rhombohedral Li2O6SiTe (R3) by r²SCAN+rVV10 → E_form -2.0 eV/atom
rock-salt barium sulfide (Fm-3m) by DD-r²SCANH with spin-orbit coupling → theoretical energy band gap 3.8 eV [observed: band gap = 4.0 eV]
Ni2Ga3Bi (P-3m1), no spin by DFT (r2SCAN) → mean atomic volume 18 Å3/atom
CsBiSe2 (R-3m) by DFT (r2SCAN) → E_form -0.9 eV/atom